Computed values

amorphous InGaZnO4 with 6.9 OH per nm², band of the skeletal bend at OH bonded to Ga and In (mixed with the skeletal bend at C bonded to three C and N; In-O stretch of OH bonded to Ga and In; one mode per cell) at the reacting site before the step O-H* + O-SiH2(NHtBu)* → (O)2SiH2* + tBuNH2 (earlier: SiH2(NHtBu)2 binds at O-H and loses NHtBu as tBuNH2), 1.2 nm² cell by PBEsol (remark: such values missed their lab check in r2SCAN+rVV10; one small patch, and a learned potential made the glass; less sure, as it couples to atoms that were held) -> harmonic wavenumber 348 cm-1
α-cristobalite SiO2(101) with 4.9 single silanols per nm², band of the Si-O stretch of O bonded to Hf and Si (mixed with the O-C stretch of CH3 bonded to O; one mode per cell) at the reacting site after the step O-H* + Hf(OMe)4 → O-Hf(OMe)3* + MeOH, 1.6 nm² cell by r²SCAN+rVV10 (remark: such values missed their lab check in r2SCAN+rVV10; the product may have lower forms) -> harmonic wavenumber 1044 cm-1, harmonic wavenumber with D in place of H 1033 cm-1
AlN(10-10) surface with each top-layer Al capped by one NH2 and each top-layer N by one H, band of the symmetric N-H stretch of hydrogen-bonded NH2 bonded to Al and Hf (one mode per cell) at the reacting site after the step N-H* + N-Hf(NH2)3* → (N)2Hf(NH2)2* + NH3 (earlier: HfCl4 binds at N-H and loses Cl as HCl, then NH3 replaces the grafted group's Cl with NH2, releasing HCl (three times)), computational cell 0.9 nm² in area by PBEsol (remark: the product may have lower forms) -> harmonic wavenumber 3158 cm-1
4H-SiC in No. 186, Be_Si–F_i, 4H polytype, charge -1, C1 symmetry, local vibrational mode: the 5th highest of 5, mainly a stretch of C-Be, in a phonon gap by r2SCAN (remark: its lab check passed, but had no case like this) -> harmonic wavenumber 690 cm-1, harmonic wavenumber (¹³C in place of ¹²C at a C 1.87 Å from the defect's Be) 673 cm-1
surface-hydroxylated α-Al2O3(0001) with bridge-bonded OH at an areal density of 15.3 nm⁻², band of the bend of OH bonded to two Al (the 2nd highest in wavenumber of 3 such; 3 modes per cell) at the reacting site after the step Ru(chd)(CO)3 → Ru(chd)(CO)2* + CO (chd = 1,3-cyclohexadiene), computational cell 1.4 nm² in area by rev-vdW-DF2 (remark: such values missed their lab check in r2SCAN+rVV10; the product may have lower forms; less sure, as it couples to atoms that were held) -> harmonic wavenumber (intensity-weighted mean) 802 cm-1
Ru(0001) with 0.25 ML of O in hcp hollows, (2×2), band of the Al-C stretch of CH3 bonded to Al and Ru (mixed with the symmetric Ru-O stretch of O bonded to Al and three Ru; Al-C stretch of CH3 bonded to Al; the lower in wavenumber of 2 such; one mode per cell) at the reacting site after the step AlMe3 → AlMe2* + Me*, computational cell 1.0 nm² in area by r²SCAN+rVV10 (remark: such values missed their lab check in r2SCAN+rVV10; the product may have lower forms) -> harmonic wavenumber 519 cm-1
HfO2(-111) (monoclinic, hydroxylated, terminal OH 2.3/nm², bridging OH 2.3/nm²), band of the bend of OH bonded to two Hf (the lower in wavenumber of 2 such; 2 modes per cell) at the reacting site before the step O-H* + Si(nPr)Cl3 → O-Si(nPr)Cl2* + HCl, computational cell 1.3 nm² in area by PBEsol (remark: such values missed their lab check in r2SCAN+rVV10) -> harmonic wavenumber (intensity-weighted mean) 1015 cm-1
In1 P1, Be_In–P_In, charge +1, Cs symmetry, local vibrational mode: the highest of 14 found about its light atoms by RPBE at r²SCAN's lattice (remark: further local modes may be missing; the cell may be too small) -> harmonic wavenumber (64-site cell, one k-point) 516 cm-1
clean, adatom-reconstructed silicon(111)-2×2 surface, band of the wag of AsH2 bonded to Si (one mode per cell) at the reacting site after the step AsH3(g) → AsH2* + H* (at an adatom and the nearest rest atom (bare Si and bare Si)), computational cell 1.5 nm² in area by r²SCAN+rVV10 (remark: the product may have lower forms) -> harmonic wavenumber 565 cm-1, harmonic wavenumber with D in place of H 414 cm-1
(0001) face of beta-Si3N4 carrying 6.0 NH2 sites and 6.0 NH sites per nm², band of the rock of NH2 bonded to Si (2 modes per cell) at the reacting site after the step N-H* + Si(nPr)Cl3 → N-Si(nPr)Cl2* + HCl, computational cell 1.5 nm² in area by PBEsol (remark: such values missed their lab check in r2SCAN+rVV10; the product may have lower forms) -> harmonic wavenumber (intensity-weighted mean) 870 cm-1
H-saturated Ge(100)-2×1 (two H per dimer, one on each Ge), band of the rock of CH2 bonded to C and N (mixed with the rock of CH3 bonded to C; one mode per cell) at the reacting site after the step Ge-H* + Hf(NEtMe)4 → Ge-NEtMe* + HfH(NEtMe)3, computational cell 1.3 nm² in area by rev-vdW-DF2 (remark: the product may have lower forms) -> harmonic wavenumber 778 cm-1
bare Ir(111), band of the in-plane vibration of H bonded to three Ir (the higher in wavenumber of 2 such; one mode per cell) at the reacting site after the step SiHMe3 → SiMe3* + H*, 1.0 nm² cell by PBEsol (remark: such values missed their lab check in r2SCAN+rVV10; the product may have lower forms) -> harmonic wavenumber 741 cm-1